melt-quenched amorphous InGaZnO4 (quench rate 3 K/ps), O atom (bonded to 1 In and 2 Ga; to 2 In and 1 Ga without the defect; 2.84 Å from the defect) at interstitial H (charge -1; as H on metal; nearest metals In at 1.8 Å, Ga at 2.1 Å, Ga at 2.6 Å, Ga at 2.8 Å and Ga at 2.8 Å) / r²SCAN (remark: not checked against measurements; a learned potential made the glass; usually not the lowest form at this charge; includes a lasting rearrangement of the glass; without the cell's charged background, about 0.2 eV higher per unit of positive charge; with the core hole its sign may differ) / O 1s binding energy shift in the initial-state approximation, relative to the O mean in the pristine film: -0.42 eV / initial-state O 1s core-level shift (CLS) from the same atom's binding energy in the pristine structure: -0.11 eV